Crystal & Symmetry & Case & Functional & Cubic forces at classical thermal displacements percent of harmonic & Four phonon percent of heat carrying phonons scattering & Tunnelling percent of conductivity \\
\hline
Sm4Si2O7S3 & I41/amd, #141 & at a temperature of 600 K & r2SCAN meta-GGA & 20 & 29 & 59 \\
Rb2MnS2 & Ibam, #72 & at a temperature of 300 K & r2SCAN+rVV10 & 25 & 11 & 9 \\
TlAcI & R-3m, #166 & at a temperature of 300 K & r2SCAN+rVV10 & 21 & 13 & 4 \\
Bi2MnTiO6 & R3, #146 & at a temperature of 300 K & r2SCAN+U & 15 & 17 & 27 \\